Calculated properties

When a (11-20)-oriented FrScSe2 surface (P63/mmc) (4.0 Å film) is calculated with N12-SX, the ionization potential is 5.11 eV.
When La2Ru2SnSi (P4mm) is calculated with r²SCAN+SOC, the calculated band gap is 0.00 eV.